First-principles data

With PBEsol+U, we obtain for α-Cu2V2O7 a highest polar LO phonon frequency of 999 cm-1. With r²SCAN+U and HSE06, we obtain for B2 Ba1 Mn1 O5 [P21/c] a highest polar LO phonon frequency of 1470 cm-1. With r²SCAN+U and HSE06, we obtain for NaMn3(HPO4)2(PO4) [C2/c] a highest polar LO phonon frequency of 2550 cm-1. With r²SCAN, we obtain for Bi2 In4 S9 [P-3c1] a highest polar LO phonon frequency of 313 cm-1. With r²SCAN+U and HSE06, we obtain for Ge2 Mn1 Na1 O6 [C2/c] a highest polar LO phonon frequency of 934 cm-1. Calculations on As4 Ge1 S8 [F-43m] with r²SCAN yield a highest polar LO phonon frequency of 388 cm-1. Calculations on La3AgSiS7 [P63] with r²SCAN yield a highest polar LO phonon frequency of 560 cm-1. Calculations on As2 Ba2 Sr1 [P21/c] with r²SCAN and r²SCAN+rVV10 yield a highest polar LO phonon frequency of 203 cm-1. Calculations on Rb4Fe2S5 [P-1] with r²SCAN+rVV10 and HSE06 yield a highest polar LO phonon frequency of 397 cm-1. With r²SCAN, we obtain for Hf1 O6 Sn1 Sr2 [P21/c] a highest polar LO phonon frequency of 727 cm-1. With r²SCAN+U and HSE06, we obtain for Sr2MnTiO6 [Fm-3m] a highest polar LO phonon frequency of 791 cm-1. With r²SCAN+U and HSE06, we obtain for AgNiGaF6 [P-31c] a highest polar LO phonon frequency of 540 cm-1. Calculations on BaGd2O4 [Pnma] with PBEsol yield a highest polar LO phonon frequency of 558 cm-1. With r²SCAN and HSE06, we obtain for Cu3 O12 Sr1 Zr4 [Im-3] a highest polar LO phonon frequency of 705 cm-1. Calculations on Ni1 O6 Sr2 Te1 [I4/m] with r²SCAN+U and HSE06 yield a highest polar LO phonon frequency of 754 cm-1. Calculations on YMn3Al4O12 [Im-3] with r²SCAN+U and HSE06 yield a highest polar LO phonon frequency of 788 cm-1. With r²SCAN and r²SCAN+rVV10, we obtain for Tl2SnCl6 [Fm-3m] a highest polar LO phonon frequency of 332 cm-1. Calculations on Be1 S1 [R3m] with r²SCAN yield a highest polar LO phonon frequency of 674 cm-1. With r²SCAN, we obtain for Na1 P1 Pd1 S4 [I4/mcm] a highest polar LO phonon frequency of 612 cm-1. With r²SCAN, we obtain for Al1 B1 Cu2 Se4 [I-4] a highest polar LO phonon frequency of 550 cm-1. With r²SCAN, we obtain for Cl1 Cs1 F3 Sb1 [I-42m] a highest polar LO phonon frequency of 573 cm-1. Calculations on Ba1 Ca1 Ge1 [Pnma] with r²SCAN yield a highest polar LO phonon frequency of 193 cm-1. Calculations on Ca2(PO4)Cl [Pbcm] with r²SCAN yield a highest polar LO phonon frequency of 1122 cm-1. With r²SCAN, we obtain for Mg1 S3 Zn2 [Imm2] a highest polar LO phonon frequency of 404 cm-1. With r²SCAN and r²SCAN+rVV10, we obtain for In2Te3 [Cc] a highest polar LO phonon frequency of 197 cm-1. With r²SCAN and HSE06, we obtain for SrIrF6 [Fm-3m] (remark: has imaginary modes) a highest polar LO phonon frequency of 644 cm-1. With r²SCAN+rVV10 and HSE06, we obtain for As1 Cs1 Mn1 [P4/nmm] a highest polar LO phonon frequency of 229 cm-1. With r²SCAN, we obtain for B1 Ca2 H1 N2 [Pnma] a highest polar LO phonon frequency of 1811 cm-1. With r²SCAN, we obtain for half-Heusler TiCoAs a highest polar LO phonon frequency of 361 cm-1. Calculations on KLi6BiO6 [R-3m] with r²SCAN yield a highest polar LO phonon frequency of 679 cm-1. With r²SCAN and r²SCAN+rVV10, we obtain for K2 Se3 [Cmc21] a highest polar LO phonon frequency of 252 cm-1. With r²SCAN, we obtain for chlorosodalite (Na4Al3Si3O12Cl) a highest polar LO phonon frequency of 1071 cm-1.